First-principles data

| Compound | Space group | Case | Method | Remark | Result | experiment |
|---|---|---|---|---|---|---|
| CaF2 | Pnma | (010) surface, 7.1 Å film | PBEsol | - | E_surf 0.57 J/m^2 | CaF2 (fluorite, Fm-3m): surface energy = 0.45 J/m² (controlled cleavage) |
| ordered In₀.₂Ga₀.₂Al₀.₆As | Cm, no. 8 | - | PBEsol | - | ρ_calc 4.460 g cm⁻³; average nearest-neighbor distance ⟨dNN⟩ 2.470 angstrom; lattice constant a 21.14 angstrom; lattice parameter b 4.071 angstrom; unit cell dimension c 5.756 angstrom; lattice angle β of the conventional cell 105.8 ° | - |
| rock-salt sodium bromide | Fm3̄m, no. 225 | (110) slab, 4.2 Å film | PBE | doubtful: it includes the strain energy of another functional's geometry | E_surf 0.21 J/m^2 | NaBr (Fm-3m): surface energy = 0.178 J/m² ((001) face, extrapolated to 0 K, cleavage or contact angle) |
| ZrTi₂N₃ | C2/m, no. 12 | (100) slab, 6.5 Å film | r2SCAN | - | E_surf 1.28 J/m^2 | - |
| TaMoS₃Te | P3m1, no. 156 | Bi substituting for Ta (Bi_Ta), 1 in 4 | r2SCAN+D3(BJ)-ATM | - | density of electronic states g(E) within roughly 0.4 eV on either side of the Fermi level 0.190 states/eV per atom | - |
| YSc2AlN4 | P2/m | - | PBE | - | electron effective mass 0.22 m0 | - |
| Ru₂PtNi | P4mm, no. 99 | (110) slab, 7.6 Å film | r2SCAN | - | electron work function 5.10 eV | - |
| Hg2ZnSeTe2 | I-4m2 | (100) surface, 6.7 Å film | LDA | - | computed minimum direct band gap 1.014 eV | - |
| ordered Mg₀.₅Cd₀.₅Cl₂ | C2/m, no. 12 | - | PBE+D3(BJ) | - | Hill shear modulus 10.87 GPa; E_VRH 27.81 GPa | - |
| PtTe | R-3m | neutral Te vacancy, 28-atom cell, Pt-rich | PBEsol | doubtful: it includes the strain energy of another functional's geometry | E_f 1.89 eV | - |
| SnBiSbTe4 | R3m | - | rev-vdW-DF2 | - | lattice constant a 4.404 angstrom; unit cell dimension c 41.73 angstrom; ρ_calc 6.821 g cm⁻³; average nearest-neighbor distance ⟨dNN⟩ 3.103 angstrom; average layer-to-layer distance 13.91 angstrom | - |
| Gd2Bi4O8ICl | I4/mmm | - | MACE-MPA-0 (machine-learned potential) | - | ΔEf -2.12 eV atom⁻¹ | - |
| Fe₃Ni₂ | C2/m, no. 12 | (110) slab, 3.8 Å film | PBEsol | - | density of electronic states g(E) within roughly 0.2 eV on either side of the Fermi level 1.073 states/eV per atom; highest spin magnetic moment among all atomic sites 2.797 Bohr magnetons | - |
| Na3LiNb4O12 | C2 | - | SCAN | doubtful: it includes the strain energy of another functional's geometry | ΔE_mix vs. C2/c LiNbO₃ and C2/c NaNbO₃ -4.604 meV/atom | - |
| ordered TiNCl₀.₅Br₀.₅ | - | neutral Cl-on-Br antisite (Cl_Br) in a sheet, 24-atom cell, from the pure elements | MACE-MPA-0 (machine-learned potential) | - | E_f -0.40 eV | - |
| Li₆LaYBi₄ | P2/m, no. 10 | Ge substituting for Bi (Ge_Bi) (next to 2 La, 7 Li and 1 Y), 1 in 8 | PBEsol | doubtful: it includes the strain energy of another functional's geometry | substitutional energy 0.77 eV | - |